Sb$_2$SiZn [I-42d] was studied in r2SCAN with spin-orbit coupling, where its CBM spin splitting (r2SCAN) equals 30 meV, its α$_R$ (CBM, r2SCAN) equals 0.98 eV Å, its proportion of conduction band edge spin polarization along one axis, r2SCAN meta-GGA equals 100 %, its r²SCAN-calculated overall uniaxial share of spin polarisation at the conduction band edge equals 50 % and its valley splitting energy at the top of the valence band with the r2SCAN meta-GGA equals 0.000 meV.

BeSe$_2$Zn [I-42d] was studied in r2SCAN with spin-orbit coupling, where its CBM spin splitting (r2SCAN) equals 0.000 meV, its α$_R$ (CBM, r2SCAN) equals 0.02 eV Å and its valley splitting energy at the top of the valence band with the r2SCAN meta-GGA equals 0.000 meV.